LDA gives the ordered W$_{1.5}$Mo$_{1.5}$Al(10$\bar{1}$0) surface (R32) (thickness t = 8.1 Å) a WF of 4.2 eV. PBEsol gives a (101)-oriented film of Ag1 Sr2 (thickness ~10 Å, In replacing the outermost Sr atoms) a WF of 3.2 eV. HISS+SOC predicts that the Mn1 Ta3(110) surface (P4/mmm) (thickness t = 4.4 Å) has a WF of 4.7 eV. PBEsol gives the C4 Nb1 Si1 Ta2(11$\bar{2}$0) surface (P3m1) (thickness t = 6.6 Å) a WF of 4.1 eV. r²SCAN predicts that a (100)-oriented film of Ag4 Al2 La1 (≈10-Å-thick layer with the outermost Ag substituted by Li, indices in the ordered crystal's lattice basis) has a WF of 2.9 eV. HSE06 predicts that the Ir8 W1(001) surface (I4/mmm) (thickness t = 7.7 Å) has a WF of 5.5 eV. HISS gives a (10$\bar{1}$0)-oriented film of Fe1 Pt2 (thickness ~13 Å, Mn replacing the outermost Fe atoms) a WF of 4.8 eV. PBEsol gives the Ca3 Ga2 Ge4(010) surface (C2/m) (thickness t = 6.1 Å) (remark: doubtful: the cells may differ in a second way, such as a distortion that only some of them made, so their differences needn't come from the stated change) a WF of 3.8 eV. r²SCAN predicts that the ordered MgIn$_{0.75}$Ga$_{0.25}$(110) surface (P4/mmm) (thickness t = 4.5 Å) (remark: doubtful) has a WF of 3.8 eV. PBEsol gives the Ag6 Mg1 Pd2(001) surface (C2/m) (thickness t = 6.0 Å) (remark: doubtful) a WF of 4.5 eV. r²SCAN gives the Mn1 Pd8(100) surface (I4/mmm) (thickness t = 8.2 Å) a WF of 4.6 eV. PBEsol predicts that a (11-20) film of SrCaRhGa (about 11 Å thick (on the ordered crystal's own axes)) has a WF of 3.1 eV. HSE12s predicts that the (10-10) surface of YRuCo2Ga4 (R-3m) (3.5 Å film) (remark: doubtful) has a WF of 4.0 eV. PBEsol predicts that the (100) surface of CaMgZn2Al (I-4m2) (8.4 Å film) has a WF of 3.5 eV. r2SCAN+rVV10 gives a substitutional Al impurity at the Ti site in a sheet of Hf1 Te6 Ti2 (substitution level 1/8) a WF of 5.2 eV. LDA gives the (110) surface of Ni2AgSi (P4/mmm) (7.7 Å film) a WF of 4.8 eV. HSE06 predicts that the (101) surface of Sr6Sb3O2 (I4/mmm) (9.7 Å film) has a WF of 3.3 eV. HSE06 gives the Au5 Ca6 Pd1(010) surface (Cmmm) (thickness t = 7.5 Å) a WF of 2.9 eV. HSE06 gives the (10-10) surface of CaPt2In (P63/mmc) (7.9 Å film) a WF of 3.6 eV. r²SCAN gives a (001) film of TiMoAl4 (about 12 Å thick ({001} on the underlying tetragonal axes)) a WF of 4.3 eV. LDA predicts that the Al5 Ni2 Ti1(100) surface (I4/mmm) (thickness t = 9.8 Å) has a WF of 4.7 eV. HSE12s predicts that the Al3 Cu2 Pt1 Zr3(10$\bar{1}$0) surface (P$\bar{6}$2m) (thickness t = 11.4 Å) has a WF of 3.2 eV. r2SCAN+D3(BJ)+SOC predicts that the Bi1 Se3 Sn1(010) surface (P2$_{1}$/m) (thickness t = 6.0 Å) has a WF of 5.0 eV. PBEsol gives the Ni5 Pd1(11$\bar{2}$0) surface (P$\bar{3}$m1) (thickness t = 7.6 Å) a WF of 4.7 eV. SCAN+rVV10 predicts that the C3 Hf2 V1(110) surface (I4/mmm) (thickness t = 9.0 Å) has a WF of 3.8 eV. r²SCAN predicts that a 2D form of Mo2 S10 Ta2 W1 (Cm) (1L) has a WF of 6.0 eV. r²SCAN gives the (100) surface of LaTeSe2O (P4/nmm) (8.2 Å film) a WF of 4.6 eV. HSE06 predicts that the Ca3 Ir1 Sn3(001) surface (C2/m) (thickness t = 14.3 Å) has a WF of 3.8 eV. HISS predicts that the (100) surface of BaRhPdSb2 (P4/nmm) (4.7 Å film) has a WF of 3.5 eV. PBEsol gives the Bi1 O3 V1(100) surface (Pnma) (thickness t = 5.6 Å) a WF of 3.6 eV. SOGGA gives the (100) surface of NiS2 (Pnnm) (13.6 Å film) a WF of 5.1 eV. HISS predicts that a (001)-oriented film of Ba1 Ca1 Sn1 (thickness ~10 Å, Pd replacing the outermost Ba atoms) (remark: doubtful: this k-mesh is coarse for a metal) has a WF of 3.3 eV.